r2SCAN+rVV10 run on rhombohedral GaAuBa2 in R3m finished: net spin moment (with spin-orbit coupling) = 0.47 μB per formula unit
r²SCAN run on cubic InIrGd4 in F-43m finished: net spin moment (with spin-orbit coupling) = 3.48 μB per formula unit
r²SCAN run on cubic Np2Ce2N7 in Fd-3m finished: net spin moment (with spin-orbit coupling) = 0.92 μB per formula unit
r²SCAN run on monoclinic IrNi in Cm finished: net spin moment (with spin-orbit coupling) = 1.03 μB per formula unit
r²SCAN run on tetragonal Ni15Sb4As in P4/mmm finished: net spin moment (with spin-orbit coupling) = 1.16 μB per formula unit
r²SCAN run on rhombohedral Mn4PbS8 in R-3m finished: net spin moment (with spin-orbit coupling) = 13.97 μB per formula unit
r²SCAN run on orthorhombic Ni4Sb in Imma finished: net spin moment (with spin-orbit coupling) = 1.60 μB per formula unit
r²SCAN run on monoclinic GaPtCa2 in P21/m finished: net spin moment (with spin-orbit coupling) = 0.25 μB per formula unit
r²SCAN run on rhombohedral Am7O12 in R-3 finished: net spin moment (with spin-orbit coupling) = 37.84 μB per formula unit
r²SCAN run on hexagonal Bi3Sn3Ti10 in P-62m finished: net spin moment (with spin-orbit coupling) = 2.71 μB per formula unit
r²SCAN run on monoclinic Pt4Ni7Ge in Cm finished: net spin moment (with spin-orbit coupling) = 5.53 μB per formula unit
r²SCAN run on triclinic SnLi2KF8 in P-1 finished: net spin moment (with spin-orbit coupling) = 1.00 μB per formula unit
r²SCAN run on V3WRu2 in P4/mmm finished: net spin moment (with spin-orbit coupling) = 0.81 μB per formula unit
r²SCAN run on tetragonal BiZn2Y5 in I4/mcm finished: net spin moment (with spin-orbit coupling) = 0.35 μB per formula unit
r²SCAN run on La4PtN2 in Cmcm finished: net spin moment (with spin-orbit coupling) = 0.35 μB per formula unit
r2SCAN+rVV10 run on monoclinic Ba5Sb2P in C2/c finished: net spin moment (with spin-orbit coupling) = 0.98 μB per formula unit
r²SCAN run on hexagonal HfSc in P-6m2 finished: net spin moment (with spin-orbit coupling) = 0.13 μB per formula unit
r²SCAN run on monoclinic SnCo3Te5 in P2/m finished: net spin moment (with spin-orbit coupling) = 1.24 μB per formula unit
r²SCAN run on monoclinic Fe19TaSc4P12 in Pm finished: net spin moment (with spin-orbit coupling) = 3.78 μB per formula unit
r²SCAN run on cubic Ga6Ir7Zr4 in Im-3m finished: net spin moment (with spin-orbit coupling) = 0.00 μB per formula unit
r²SCAN run on tetragonal IrNiHf4 in I422 finished: net spin moment (with spin-orbit coupling) = 0.00 μB per formula unit
r²SCAN run on orthorhombic SnCo2Zr6 in Immm finished: net spin moment (with spin-orbit coupling) = 1.88 μB per formula unit
r2SCAN+rVV10 run on orthorhombic CuLa4Te3 in Cmmm finished: net spin moment (with spin-orbit coupling) = 0.64 μB per formula unit
r²SCAN run on tetragonal PtCo2W in I-4m2 finished: net spin moment (with spin-orbit coupling) = 2.54 μB per formula unit
r²SCAN run on Ti3Rh2Au in P4/mmm finished: net spin moment (with spin-orbit coupling) = 1.76 μB per formula unit
r²SCAN run on hexagonal Bi2RuSc6 in P-62m finished: net spin moment (with spin-orbit coupling) = 0.66 μB per formula unit
r²SCAN run on Fe3PtAs8 in P2/m finished: net spin moment (with spin-orbit coupling) = 0.19 μB per formula unit
r²SCAN run on trigonal ZnAu3Ti2 in P-3m1 finished: net spin moment (with spin-orbit coupling) = 1.49 μB per formula unit
r²SCAN run on La2Rh4BiSb3 in P-4m2 finished: net spin moment (with spin-orbit coupling) = 0.84 μB per formula unit
r2SCAN+rVV10 run on orthorhombic Y3SbS in Pnma finished: net spin moment (with spin-orbit coupling) = 0.46 μB per formula unit
r²SCAN run on tetragonal BiAlLa6 in P4/mmm finished: net spin moment (with spin-orbit coupling) = 1.71 μB per formula unit
r²SCAN run on kappa-V4Hf9S finished: net spin moment (with spin-orbit coupling) = 0.06 μB per formula unit